Computed values

We ran HSEsol on cadmium(II) telluride (CdTe) in Pbca and found that its computed bandgap is 1.6 eV. Measurements on CdTe (F-43m) find a band gap of 1.5 eV (bulk).

We ran r2SCAN on Al<sub>2</sub>NbO<sub>5</sub> in P-1 and found that its computed bandgap is 0.9 eV.

We ran r2SCAN on Cu<sub>6</sub>In in R-3m and found that its computed bandgap is 0.0 eV.

When Na<sub>4</sub>CdOF<sub>4</sub> in P4/nmm is calculated with HSE06, the computed bandgap is 1.9 eV.

We ran r2SCAN+U on dichromium pentoxide (Cr<sub>2</sub>O<sub>5</sub>) in Pmmn and found that its computed bandgap is 1.6 eV.

We ran HSE06 on sodium tetrahydridogallate (NaGaH<sub>4</sub>) in P2<sub>1</sub>/c and found that its computed bandgap is 2.8 eV.

We ran r2SCAN on Eu<sub>2</sub>Y<sub>2</sub>Se<sub>5</sub> in Cmcm and found that its computed bandgap is 0.0 eV.

When zinc telluride (ZnTe) in P4<sub>2</sub>/mnm is calculated with GW (G0W0 from HSE06), the computed bandgap is 2.9 eV. Measurements on ZnTe (sphalerite, F-43m) find a band gap of 2.25 eV (at Γ).